Simulation summary

Q: What does transition-state theory on r²SCAN+rVV10 give for the etch step (*O)Si(OH)3 + H2O(g) + H2O(g) → *OH + H2O(g) + Si(OH)4(g) (H2O breaking the last Si-O back bond, with a second H2O as the proton's relay; once the site has reacted with 1 H2O) on (0001)-oriented α-quartz (SiO2) with 9.7 × 10¹⁴ geminal surface hydroxyls per cm² (simulation box with 1.44 nm² in-plane area) (remark: this method missed its lab check on barriers; a higher saddle may lie on the way; the products lie above the transition state)?
A: The base-10 logarithm of the first-order rate constant in s⁻¹ for reaction of the adsorbed reactant at 25 °C is -25.2, the base-10 logarithm of the first-order rate constant in s⁻¹ for reaction of the adsorbed reactant at 250 °C is -9.7 and the base-10 logarithm of the first-order rate constant in s⁻¹ for reaction of the adsorbed reactant at 600 °C is -1.4.